Calculated properties

According to r²SCAN+SOC, neutral antisite iridium on the zinc sublattice in ZnIr2Sn2 [P-3m1, #164] (30-atom simulation cell) has a density of states within about 0.4 eV of the Fermi level of 0.428 states/eV per atom.
At the DFT-PBEsol level, Ti3Al [I4/mmm, #139] shows a density of states within about 0.4 eV of the Fermi level of 1.084 states/eV per atom.
At the HSE03 level, neutral antisite niobium on the hafnium sublattice (site 5 of 5) in TiHf5NbC7 [Cm, #8] (42-atom simulation cell) shows a density of states within about 0.4 eV of the Fermi level of 0.165 states/eV per atom.
At the HSE12s level, a neutral vacant arsenic site (site 3 of 3) in In4Ga2As3Sb3 [Pm, #6] (24-atom simulation cell) shows a density of states within about 0.4 eV of the Fermi level of 0.125 states/eV per atom.